Computed values

Formula; Symmetry; Case; Theory; Remark; Result
tetragonal Ni2Mn; #139; -; PBE; -; "a 2.630 angstrom; unit cell dimension c 10.21 angstrom; D_calc 8.109 g/cm^3; mean nearest-neighbour distance 2.510 angstrom; shortest interatomic distance d_min 2.501 angstrom"
In5AlSb6; Pmm2; neutral In vacancy (site 3 of 3), 24-atom cell, from the pure elements; PBE; doubtful: it includes the strain energy of another functional's geometry; energy of formation 1.64 eV